## reaction Al(CH3)3* → Al(CH3)2* + CH3* on Rh(211) precovered with 1.7 hfac per nm², 1.78 nm² cell, hfac: hexafluoroacetylacetonate
harmonic transition-state theory on optB88-vdW//rev-vdW-DF2 results
remark: the same calculation in rev-vdW-DF2 missed its lab check on clean surfaces' barriers; the layer has a lower arrangement that the search missed; the layer rearranges into a higher form than its reference, and a lower one may exist; the search may have missed a lower arrangement of the layer; may be too fast, as any rise to the separated fragments isn't counted
log₁₀ of the reaction probability per gas-surface collision at 300 °C, without blocking by the layer: 0.0